{"formula": "Sr₃RbAsSe₂", "sg": "P4/mmm", "case": "-1% biaxial strain in the (001) plane", "xc": "r²SCAN", "unit-cell parameter a [Å]": 6.434, "lattice constant c [Å]": 6.165, "ρ [g/cm³]": 3.781, "average nearest-neighbor distance [Å]": 3.102, "smallest first-neighbour distance of arsenic [Å]": 3.082, "maximum distance from As to its first-shell neighbors [Å]": 3.217}
{"formula": "strontium dioxide (SrO₂)", "sg": "I4/mmm", "xc": "PBE", "unit-cell parameter a [Å]": 3.569, "lattice constant c [Å]": 6.821, "ρ [g/cm³]": 4.572, "average nearest-neighbor distance [Å]": 1.880, "experimental value": "a = 3.57, c = 6.63 Å (tetragonal, X-ray diffraction), density 4.78 g/cm³"}
{"formula": "Al₅BN₆", "sg": "R3", "case": "+2.4% uniaxial strain along [0001]", "xc": "PBEsol", "unit-cell parameter a [Å]": 5.220, "lattice constant c [Å]": 14.87, "ρ [g/cm³]": 3.262, "average nearest-neighbor distance [Å]": 1.767, "smallest first-neighbour distance of boron [Å]": 1.640, "maximum distance from B to its first-shell neighbors [Å]": 1.694}
{"formula": "InB3N4", "sg": "R3m", "case": "at 3 GPa", "xc": "PBE", "unit-cell parameter a [Å]": 2.780, "lattice constant c [Å]": 28.63, "ρ [g/cm³]": 5.285, "average nearest-neighbor distance [Å]": 1.596}
{"formula": "CuRh", "sg": "P-6m2", "xc": "PBE", "unit-cell parameter a [Å]": 2.664, "lattice constant c [Å]": 4.330, "ρ [g/cm³]": 10.38, "average nearest-neighbor distance [Å]": 2.656}
{"formula": "FeTm₄S₆Se", "sg": "Cm", "xc": "PBE", "unit-cell parameter a [Å]": 12.39, "cell parameter along the b axis [Å]": 3.787, "lattice constant c [Å]": 11.28, "lattice angle β of the conventional cell [deg]": 104.9}
{"formula": "TaHfSe₂Te₂", "case": "atomically thin sheet, +4% uniaxial strain along a shortest lattice vector", "xc": "PBEsol", "unit-cell parameter a [Å]": 3.798, "cell parameter along the b axis [Å]": 6.285, "average nearest-neighbor distance [Å]": 2.673, "distance between the outermost atomic planes [Å]": 3.395, "smallest first-neighbour distance of selenium [Å]": 2.593, "maximum distance from Se to its first-shell neighbors [Å]": 2.644}
{"formula": "AgBiBr4", "sg": "R-3m", "xc": "PBE+D3(BJ)", "unit-cell parameter a [Å]": 4.290, "lattice constant c [Å]": 32.44, "ρ [g/cm³]": 6.133, "average nearest-neighbor distance [Å]": 2.910}
{"formula": "AlB2-type niobium diboride", "sg": "P6/mmm", "xc": "PBEsol", "unit-cell parameter a [Å]": 3.098, "lattice constant c [Å]": 3.289, "ρ [g/cm³]": 6.957, "average nearest-neighbor distance [Å]": 2.002, "experimental value": "a = 3.089, c = 3.303 Å (AlB2 type (C32), ideal composition, X-ray diffraction), density 6.97 g/cm³ (hexagonal)"}
{"formula": "VBiC₂", "sg": "R3m", "xc": "PBE+D3(BJ)", "unit-cell parameter a [Å]": 3.350, "lattice constant c [Å]": 20.34, "ρ [g/cm³]": 7.153, "average nearest-neighbor distance [Å]": 2.016}
{"formula": "CrTi₂Na₆F₁₈", "sg": "P321", "xc": "PBE+U", "unit-cell parameter a [Å]": 9.346, "lattice constant c [Å]": 5.185}
{"formula": "ordered MnSe₀.₅Te₀.₅", "sg": "P2/m", "case": "+3% uniaxial strain along [001]", "xc": "r²SCAN", "unit-cell parameter a [Å]": 3.967, "cell parameter along the b axis [Å]": 3.969, "lattice constant c [Å]": 5.803, "ρ [g/cm³]": 5.751, "average nearest-neighbor distance [Å]": 2.806, "smallest first-neighbour distance of selenium [Å]": 2.806}